First-principles data

CCSD(T)//ωB97X-D3(BJ) run on electron-impact ionization of [MgBr2]2(g) with fragmentation (ion: MgBr2⁺, neutral: MgBr2, outgoing electrons: 2) (remark: not checked against measurements) finished: thermochemical threshold energy at 0 K = 12.17 eV
DFT (PBEsol) run on hydroxylated α-Al2O3(0001) slab bearing 15.3 bridging OH per square nanometer of surface, band of the bend of OH bonded to two Al and Ti (mixed with the bend of OH bonded to two Al; the 4th highest in wavenumber of 4 such; one mode per cell) at the reacting site after the step O-SiMe3* + TiCl4 → O-TiCl3* + SiMe3Cl (earlier: SiMe3(NMe2) binds at O-H and loses NMe2 as HNMe2), 1.4 nm² cell (remark: not checked against measurements; the product may have lower forms; rough, from few k-points) finished: infrared intensity (per cell, summed over both in-plane directions) = 400 km/mol
RPBE//rev-vdW-DF2 run on SiH2Cl on Co/Si-terminated CoSi(100) with preadsorbed acac (2.6 nm⁻²), 1.56 nm² cell, acac: acetylacetonate (remark: the same calculation in rev-vdW-DF2 missed its lab check on clean surfaces) finished: formation energy (against SiH4(g), HCl(g) and H2(g)) = -0.80 eV
RPBE//rev-vdW-DF2 run on Al(N(CH3)2)3Cl adsorbed on the Al/Ru-terminated RuAl(110) surface (remark: the same calculation in rev-vdW-DF2 missed its lab check) finished: formation energy (against Al(s), CH4(g), NH3(g), HCl(g) and H2(g)) = 5.31 eV
DFT (PBEsol) run on polar orthorhombic (Pca21) HfO2 with S on 6.25% of the anion sites, stress-free, Hf32O60S4 cell, lowest unconstrained path found for polarization reversal in 32 formula units (remark: not checked against measurements) finished: switching barrier = 27.6 meV per formula unit
ωB97X-D3(BJ) run on gas-phase ligand-exchange reaction ZrF4 + BCl3 → ZrClF3 + BCl2F finished: transition-state entropy at 298 K and 1 bar (relative to the separated reactants, singlet path, step 1 of 2) = -145.2 J/(mol K), zero-point contribution to the transition-state enthalpy (relative to the separated reactants, singlet path, step 1 of 2) = 1.1 kJ/mol
r2SCAN meta-GGA run on S-doped BAs (F-43m, 6.25% of As sites substituted, 2.3×10²¹ cm⁻³), periodic array of neutral dopants, at the undoped r2SCAN lattice, no spin-orbit coupling (remark: not checked against measurements) finished: shift of the valence band edge on doping (aligned at the host's cores) = -0.166 eV, spectral weight kept by the valence band edge = 97 %, share of the valence band edge on S = 2.3 %, shift of the conduction band edge on doping (aligned at the host's cores) = -0.163 eV, spectral weight kept by the conduction band edge = 96 %, share of the conduction band edge on S = 7.4 %
one-shot HSE06 on r2SCAN+rVV10 orbitals and geometries run on a free-standing (001) film of 6 cation layers cut from monoclinic (P21/c) HfO2, 2×1 cell, bare, doped with 1 N for O and 1 F for O per 53 Å² cell, dopants in the outermost cation layer (remark: the same calculation in r2SCAN+rVV10 missed its lab check) finished: segregation energy from the film's middle (negative if favorable) = -0.965 eV per N